Computed values

Within r2SCAN meta-GGA, Ga2O3 (R-3c) (corundum-type structure, in shear on (0001) along [1-100], other stresses relaxed) (remark: this method missed its lab check) is found to have an ideal shear strength (first maximum of the true stress) of 9.74 GPa and a ratio of ideal shear strength to shear modulus of 0.113.

a free-standing (011) film of 4 cation layers cut from polar orthorhombic (Pca21) Hf0.5Zr0.5O2 (polar axis c, Hf and Zr in alternate planes, with 3 H2O taken up on each face and 1 × (H⁺ taken off on the positive face and H⁺ added on the negative face) per 37 Å² cell) was studied in PBEsol on r2SCAN+rVV10 geometries (remark: not checked against measurements; the bare film is only metastable), where its energy change per cell on H₂O uptake, relative to the bare film (negative if favourable) equals -9.083 eV.